Simulation summary

HSE06 hybrid DFT gives w-GaN:Y with Y at 25% of cation sites (cell and ions relaxed to zero stress, single Ga36Y12N48 SQS cell) (remark: not checked against measurements) an electromechanical coupling factor kt² of 8.3 %.

DFT-LDA predicts that w-Al0.75Sc0.25N:Ga with Ga at 8.33% of cation sites ((0001) film, in-plane biaxial strain +1%, a single quasi-random Al32Sc12Ga4N48 configuration) (remark: the same calculation in r2SCAN+rVV10 missed its lab check) has an electromechanical coupling factor kt² of 22.4 %.

r2SCAN+rVV10 gives wurtzite Al0.67Sc0.33N co-doped with Zn (2.08% of cation sites) and Si (2.08% of cation sites) (cell and ions relaxed to zero stress, single Al30Sc16SiZnN48 SQS cell) (remark: this method missed its lab check) an electromechanical coupling factor kt² of 20.8 %.

r2SCAN meta-GGA gives w-GaN:B with B at 8.33% of cation sites ((0001) film, in-plane biaxial strain -2%, a single quasi-random Ga44B4N48 configuration) (remark: not checked against measurements) an electromechanical coupling factor kt² of 0.0 %.